* amorphous oxide with a metal composition of In:Ga:Zn = 1:3:6, O atom (neighbours Ga at 1.86 Å (which has 4 O), Ga at 1.86 Å (4 O), Zn at 2.06 Å (4 O); 2.3 Å from the defect) at an O vacancy (charge +2; the missing O was bonded to 1 In, 1 Ga and 1 Zn; nearest metals Ga at 2.3 Å, Zn at 2.4 Å, In at 2.5 Å, Ga at 2.7 Å and Zn at 3.2 Å): HSE06 on r²SCAN geometries (remark: such values missed their lab check; a learned potential made the glass) C_Q(¹⁷O) -4.17 MHz, quadrupole asymmetry parameter η 0.65
* gas-phase dissociative electron attachment e⁻ + SiMe2(SH) → SiMe2⁻ + SH: r²SCAN-D4//ωB97X-D3(BJ) (remark: not checked against measurements) thermodynamic threshold energy at 0 K 2.48 eV